| formula | space group | case | theory | r²SCAN adsorption energy E<sub>ads</sub> of molecularly adsorbed H<sub>2</sub>O [eV] |
|---|---|---|---|---|
| LiMgMnIn<sub>12</sub>Al<sub>2</sub>As<sub>16</sub> | Fmm2, #42 | (111)-oriented surface | r²SCAN | -1.15 |
| FeCo<sub>5</sub>Ge<sub>2</sub> | P4/mmm, #123 | (100)-oriented surface | r²SCAN | -0.47 |
| Ni<sub>3</sub>PtN | Pm-3m, #221 | (111)-oriented surface | r²SCAN | -0.60 |
| MgPt3 | Pm-3m | (111) surface | r²SCAN | -0.72 |